r2SCAN+rVV10 run on HCl adsorbed on bare Ni(111), coverage 1.20 per nm², intact (remark: this method missed its lab check; at best metastable, as a reacted form is lower in r2SCAN+rVV10) finished: adsorption energy, defined as E(adsorbate/surface) − E(surface) − E(free adsorbate) = -0.32 eV
ωB97M-V//r2SCAN+rVV10 run on adsorbed atomic O on substrate-free monolayer MoSe2, 0.66 adsorbates per nm² (remark: not checked against measurements) finished: adsorption energy, defined as E(adsorbate/surface) − E(surface) − E(free adsorbate) = -2.38 eV, E_ads (vs. ½ O2) = 0.30 eV
rev-vdW-DF2//r2SCAN+rVV10 run on Zr(NMe2)4 adsorbed on hydroxylated α-Al2O3(0001), with 15.3 bridging OH per nm², undissociated, 0.73 molecules/nm² (remark: not checked against measurements) finished: adsorption energy, defined as E(adsorbate/surface) − E(surface) − E(free adsorbate) = -1.29 eV
RPBE//rev-vdW-DF2 run on Ru(chd)(CO)3 adsorbed on Ru/Si-terminated CsCl-type RuSi(110) precovered with 12.9 Si per nm², 1.7 nm² cell, chd: 1,3-cyclohexadiene (remark: the same calculation in rev-vdW-DF2 missed its lab check on clean surfaces) finished: energy of adsorption (negative = exothermic) = 0.49 eV, shift in adsorption energy vs. the clean surface (positive if weaker) = 0.13 eV
optB88-vdW//rev-vdW-DF2 run on I* on Si-terminated IrSi(011) (lattice axes b < a < c) (remark: the same calculation in rev-vdW-DF2 missed its lab check) finished: energy of adsorption (negative = exothermic) = -2.56 eV, E_f (vs. HI(g), H2(g)) = -1.48 eV
RPBE-D3//r2SCAN+rVV10 run on aniline adsorbed on bare rutile TiO2(110), undissociated, 0.87 molecules/nm² (remark: depends on the slab's thickness) finished: adsorption energy, defined as E(adsorbate/surface) − E(surface) − E(free adsorbate) = -1.62 eV
RPBE-D3//r2SCAN+rVV10 run on atomic fluorine adsorbed on the AlN(10-10) surface with one NH2 on each topmost Al atom and one H on each topmost N atom, 1.08 adsorbates per nm² (remark: not checked against measurements) finished: adsorption energy, defined as E(adsorbate/surface) − E(surface) − E(free adsorbate) = -2.49 eV, E_ads (vs. ½ F2) = -1.51 eV
r2SCAN+rVV10 run on GaMe3 adsorbed on W(110), with half a layer of O in threefold hollows (2×1), undissociated, 0.88 molecules/nm² (remark: not checked against measurements; at best metastable, as a reacted form is lower in r2SCAN+rVV10) finished: adsorption energy, defined as E(adsorbate/surface) − E(surface) − E(free adsorbate) = -0.83 eV